Crystal  Space group  Method  Bulk modulus B [GPa]
CsRbZn2P2  P-3m1  PET-OMat-S (machine-learned potential)  33
Al5P3Se3  Pmm2  HSEsol  61